First-principles data

Crystal	Symmetry	System	Method	Remark	Result
rhombohedral ordered Hg0.4Zn0.6S	R3m	(11-20) surface plane, 5.9 Å film	GGA-PBEsol	-	⟨dNN⟩ 2.328 Å; film thickness measured between the outermost atomic centers 4.577 Å; smallest interatomic separation 2.237 Å
orthorhombic IrPtSi2	Pmn2_1	(1 0 0) surface plane, 5.3 Å film	GGA-PBEsol	-	⟨dNN⟩ 2.348 Å; film thickness measured between the outermost atomic centers 3.398 Å; smallest interatomic separation 2.318 Å
rhombohedral ZnMnTe2	R3m	(11-20) surface plane, 8.7 Å film	GGA-PBEsol	not the ground state	⟨dNN⟩ 2.613 Å; film thickness measured between the outermost atomic centers 7.149 Å; smallest interatomic separation 2.575 Å
monoclinic Te11Se	C2	(0 0 1) surface plane, 5.9 Å film	GGA-PBEsol	-	⟨dNN⟩ 2.920 Å; film thickness measured between the outermost atomic centers 3.462 Å; smallest interatomic separation 2.854 Å
6H-ZnS	P63mc	(10-10) surface, 4.4 Å film	GGA-PBE	-	⟨dNN⟩ 2.201 Å; film thickness measured between the outermost atomic centers 3.968 Å; smallest interatomic separation 2.088 Å
Ti2NbN3	I4/mmm	(001) surface, 12.8 Å film	GGA-PBEsol	-	⟨dNN⟩ 2.074 Å; film thickness measured between the outermost atomic centers 10.84 Å; smallest interatomic separation 2.000 Å
CSi2	P-3m1	(10-10) surface, 5.5 Å film	GGA-PBEsol	-	⟨dNN⟩ 1.849 Å; film thickness measured between the outermost atomic centers 5.578 Å; smallest interatomic separation 1.822 Å
monoclinic Fe5Mn	C2/m	(1 0 0) surface plane, 10.2 Å film	GGA-PBEsol	-	⟨dNN⟩ 2.351 Å; film thickness measured between the outermost atomic centers 8.899 Å; smallest interatomic separation 2.292 Å
hexagonal close-packed platinum	-	(11-20) surface plane, 9.7 Å film	GGA-PBE	-	⟨dNN⟩ 2.637 Å; film thickness measured between the outermost atomic centers 7.940 Å; smallest interatomic separation 2.609 Å
NiAgCu2	P21/m	(010) surface, 6.6 Å film	GGA-PBEsol	-	⟨dNN⟩ 2.442 Å; film thickness measured between the outermost atomic centers 5.736 Å; smallest interatomic separation 2.335 Å
orthorhombic WNb	Cmme	(0 1 0) surface plane, 6.9 Å film	GGA-PBE	-	⟨dNN⟩ 2.752 Å; film thickness measured between the outermost atomic centers 4.612 Å; smallest interatomic separation 2.705 Å
orthorhombic platinum silicide	Pnma	(0 0 1) surface plane, 8.9 Å film	GGA-PBEsol	-	⟨dNN⟩ 2.397 Å; film thickness measured between the outermost atomic centers 7.886 Å; smallest interatomic separation 2.367 Å
orthorhombic FeMgF4	Cmmm	(1 0 0) surface plane, 6.7 Å film	GGA-PBEsol	-	⟨dNN⟩ 1.963 Å; film thickness measured between the outermost atomic centers 6.264 Å; smallest interatomic separation 1.875 Å
orthorhombic Si2CN4	Aea2	(1 0 0) surface plane, 13.8 Å film	GGA-PBE	-	⟨dNN⟩ 1.490 Å; film thickness measured between the outermost atomic centers 12.30 Å; smallest interatomic separation 1.201 Å
CoFe	P21/m	(010) surface, 4.0 Å film	GGA-PBE	-	⟨dNN⟩ 2.352 Å; film thickness measured between the outermost atomic centers 1.968 Å; smallest interatomic separation 2.350 Å
monoclinic BiScLi2S4	C2/m	(0 1 0) surface plane, 7.6 Å film	GGA-PBEsol	-	⟨dNN⟩ 2.425 Å; film thickness measured between the outermost atomic centers 5.881 Å; smallest interatomic separation 2.367 Å
silver gallium sulfide	-	(110) slab, about 8 Å thick (on the ordered crystal's own axes), with O for the outermost S	GGA-PBE	-	⟨dNN⟩ 2.168 Å; geometric thickness (center to center of the outermost atoms) 5.937 Å; nearest-neighbor distance between a substituted site and the rest of the film 1.761 Å
NiAl	-	(001) film, about 10 Å thick (on the ordered crystal's own axes), with Sn for the outermost Al	GGA-PBE	-	⟨dNN⟩ 2.487 Å; geometric thickness (center to center of the outermost atoms) 9.223 Å; nearest-neighbor distance between a substituted site and the rest of the film 2.674 Å
orthorhombic IrNbSi	Pnma	(0 0 1) surface plane, 7.3 Å film	r²SCAN	-	⟨dNN⟩ 2.475 Å; film thickness measured between the outermost atomic centers 5.755 Å; smallest interatomic separation 2.363 Å
BaSiN2	Cmce	(001) surface, 3.8 Å film	GGA-PBE	-	⟨dNN⟩ 1.896 Å; film thickness measured between the outermost atomic centers 2.594 Å; smallest interatomic separation 1.657 Å
orthorhombic ordered TiSi0.5Ge0.5	Pmn2_1	(1 0 0) surface plane, 5.5 Å film	r²SCAN	-	⟨dNN⟩ 2.488 Å; film thickness measured between the outermost atomic centers 4.039 Å; smallest interatomic separation 2.423 Å
L10 FeNi	-	(1 1 0) surface plane, 3.5 Å film	GGA-PBEsol	-	⟨dNN⟩ 2.389 Å; film thickness measured between the outermost atomic centers 1.680 Å; smallest interatomic separation 2.368 Å
alpha-copper indium diselenide	-	(1 1 0) surface plane, 4.1 Å film	GGA-PBEsol	-	⟨dNN⟩ 2.420 Å; film thickness measured between the outermost atomic centers 2.704 Å; smallest interatomic separation 2.315 Å
orthorhombic ordered Ge0.5Si0.5O2	C222_1	(1 1 0) surface plane, 5.1 Å film	GGA-PBE	-	⟨dNN⟩ 1.668 Å; film thickness measured between the outermost atomic centers 2.387 Å; smallest interatomic separation 1.634 Å